First-principles data

[r2SCAN+D3(BJ)] TaNO (I41md), neutral Ta vacancy, 30-atom cell: total spin magnetic moment of the cell = 3 Bohr magnetons, largest atomic spin magnetic moment = 1.481 Bohr magnetons
[DFT (r2SCAN)] Pb3TeO4I2 (C2), neutral I-on-Pb antisite (site 2 of 3), 30-atom cell: total spin magnetic moment of the cell = 1 Bohr magnetons, largest atomic spin magnetic moment = 0.302 Bohr magnetons
[PBEsol+D3(BJ)] H6AlO4I (C2/c), Sn substituting for Al, 1 in 4: total spin magnetic moment of the cell = 0.999 Bohr magnetons, largest atomic spin magnetic moment = 0.419 Bohr magnetons
[DFT (r2SCAN)] NaCdVO4 (Cmcm), P incorporated on the O sublattice (P_O) (2-fold site), substituted fraction x = 1/16: total spin magnetic moment of the cell = 1 Bohr magnetons
[DFT (r2SCAN)] KErS₂ (R-3m, no. 166), Pb substitutional on Er, 1 out of 7: total spin magnetic moment of the cell = 19 Bohr magnetons, largest atomic spin magnetic moment = 2.962 Bohr magnetons
[r2SCAN+rVV10] AlB3N4 (P-43m), neutral Al-site vacancy (V_Al), 64-site supercell: total spin magnetic moment of the cell = 3 Bohr magnetons, largest atomic spin magnetic moment = 0.496 Bohr magnetons
[DFT (r2SCAN)] V2GaC (P63/mmc), Fe incorporated on the vanadium sublattice (Fe_V), dopant: Fe, 6.25% (remark: doubtful): total spin magnetic moment of the cell = 2.259 Bohr magnetons
[DFT (PBEsol)] B3 lithium chloride, Cd incorporated on the Li sublattice (Cd_Li), substituted fraction x = 1/27: total spin magnetic moment of the cell = 1 Bohr magnetons, largest atomic spin magnetic moment = 0.333 Bohr magnetons
[DFT (r2SCAN)] GaAl4N5 (Cm), neutral Ga-site vacancy (V_Ga), 50-site supercell: total spin magnetic moment of the cell = 3 Bohr magnetons, largest atomic spin magnetic moment = 0.545 Bohr magnetons
[DFT (r2SCAN)] beta-cristobalite SiO2 (I-42d), Zn substituting for Si, 1 in 8: total spin magnetic moment of the cell = 2 Bohr magnetons, largest atomic spin magnetic moment = 0.347 Bohr magnetons
[TASK] Cu3Nb2O8 (P-1), Cl substituting for O (site 3 of 4), 12.5% Cl (remark: not the ground state): total spin magnetic moment of the cell = 2 Bohr magnetons, largest atomic spin magnetic moment = 0.572 Bohr magnetons
[r2SCAN+rVV10] BaV3O8 (P21/m), K substituting for Ba, 1 in 4: total spin magnetic moment of the cell = 3 Bohr magnetons, largest atomic spin magnetic moment = 0.568 Bohr magnetons
[mTASK] lanthanum indium oxide (P21/m), neutral La-site vacancy (V_La), 30-site supercell: total spin magnetic moment of the cell = 3 Bohr magnetons, largest atomic spin magnetic moment = 0.712 Bohr magnetons
[DFT (r2SCAN)] Ga3Al2PAs4 (P1), neutral antisite Al on the As sublattice (Al_As) (site 4 of 4), 30-site supercell (remark: doubtful): total spin magnetic moment of the cell = 0.167 Bohr magnetons, largest atomic spin magnetic moment = 0.024 Bohr magnetons
[r2SCAN0] NbVI6 (P-31m), neutral vanadium self-interstitial, 24-site supercell: total spin magnetic moment of the cell = 7 Bohr magnetons, largest atomic spin magnetic moment = 2.689 Bohr magnetons
[DFT (PBEsol)] Sc3In2GaN6 (Amm2), neutral Sc vacancy (site 3 of 3), 24-atom cell (remark: doubtful: the moment doesn't fit the electron count, so bands are partly filled on this k-mesh): total spin magnetic moment of the cell = 0.733 Bohr magnetons, largest atomic spin magnetic moment = 0.161 Bohr magnetons
[r2SCAN+rVV10] CaMo2O4 (Imma), W incorporated on the Mo sublattice (W_Mo), substituted fraction x = 1/8: total spin magnetic moment of the cell = 0.000 Bohr magnetons, largest atomic spin magnetic moment = 1.722 Bohr magnetons
[LDA+U] copper zinc tin sulphide (I-42m), Mn incorporated on the Cu sublattice (Mn_Cu), dopant: Mn, 25% (remark: doubtful: the moment doesn't fit the electron count, so bands are partly filled on this k-mesh): total spin magnetic moment of the cell = 4.658 Bohr magnetons, largest atomic spin magnetic moment = 4.418 Bohr magnetons
[DFT (r2SCAN)] Ba2MgGe2O7 (P-421m), B substituting for Ge, 1 in 4: total spin magnetic moment of the cell = 1 Bohr magnetons, largest atomic spin magnetic moment = 0.528 Bohr magnetons
[r2SCAN+rVV10] K2ScBiTe4 (P2/m), Sn incorporated on the Bi sublattice (Sn_Bi), substituted fraction x = 1/4 (remark: doubtful: the moment doesn't fit the electron count, so bands are partly filled on this k-mesh): total spin magnetic moment of the cell = 0.660 Bohr magnetons, largest atomic spin magnetic moment = 0.101 Bohr magnetons
[DFT (r2SCAN)] CuInTe2 (I-42d), Sc substituting for Cu, 1 in 8 (remark: doubtful: the moment doesn't fit the electron count, so bands are partly filled on this k-mesh): total spin magnetic moment of the cell = 0.501 Bohr magnetons, largest atomic spin magnetic moment = 0.220 Bohr magnetons
[hybrid DFT (HSE06)] BaRhF6 (R-3m), O substituting for F, 5.56% O (remark: doubtful): total spin magnetic moment of the cell = 0.000 Bohr magnetons, largest atomic spin magnetic moment = 0.792 Bohr magnetons
[r2SCAN+rVV10] BaCoS2O8 (C2/m), neutral He interstitial (He_i), 36-site supercell: total spin magnetic moment of the cell = 9 Bohr magnetons, largest atomic spin magnetic moment = 2.666 Bohr magnetons
[DFT (PBEsol)] Zn2SSe (Pmc21), neutral Zn-site vacancy (V_Zn) (site 1 of 4), 32-site supercell (remark: doubtful): total spin magnetic moment of the cell = 0.219 Bohr magnetons, largest atomic spin magnetic moment = 0.053 Bohr magnetons
[PBEsol+D3(BJ)] CaMgSbI, Bi incorporated on the Ca sublattice (Bi_Ca) in a sheet, substituted fraction x = 1/8 (remark: doubtful: the moment doesn't fit the electron count, so bands are partly filled on this k-mesh): total spin magnetic moment of the cell = 0.555 Bohr magnetons, largest atomic spin magnetic moment = 0.184 Bohr magnetons
[DFT (PBEsol)] tetragonal perovskite strontium hafnium oxide, Na incorporated on the Hf sublattice (Na_Hf), dopant: Na, 12.5%: total spin magnetic moment of the cell = 2.998 Bohr magnetons, largest atomic spin magnetic moment = 0.311 Bohr magnetons
[r2SCAN+rVV10] iron orthovanadate-IV, neutral Fe-site vacancy (v_Fe), 24-site supercell (remark: not the ground state): total spin magnetic moment of the cell = 12 Bohr magnetons, largest atomic spin magnetic moment = 3.913 Bohr magnetons
[vdW-DF2] Hf3ZrS5Te3 (Pm), neutral S-site vacancy (V_S) (site 2 of 5), 24-site supercell (remark: doubtful: the moment doesn't fit the electron count, so bands are partly filled on this k-mesh): total spin magnetic moment of the cell = 1.6 Bohr magnetons, largest atomic spin magnetic moment = 0.452 Bohr magnetons
[DFT (PBEsol)] brownmillerite C2A, C incorporated on the Al sublattice (C_Al) (4-fold site), substituted fraction x = 1/8: total spin magnetic moment of the cell = 1 Bohr magnetons, largest atomic spin magnetic moment = 0.212 Bohr magnetons
[WC] 2H-ScCuO2 (P63/mmc), Fe substituting for Sc, 1 in 8: total spin magnetic moment of the cell = 5 Bohr magnetons, largest atomic spin magnetic moment = 4.004 Bohr magnetons
[DFT-LDA] Sc2Se3 (C2/c), neutral Se vacancy (site 2 of 2), 30-atom cell (remark: doubtful: the moment doesn't fit the electron count, so bands are partly filled on this k-mesh): total spin magnetic moment of the cell = 0.892 Bohr magnetons, largest atomic spin magnetic moment = 0.245 Bohr magnetons
[v2-sregTM] beta-dimagnesium silicate, Fe incorporated on the Mg sublattice (Fe_Mg) (site 2 of 3), substituted fraction x = 1/16: total spin magnetic moment of the cell = 3.989 Bohr magnetons, largest atomic spin magnetic moment = 3.571 Bohr magnetons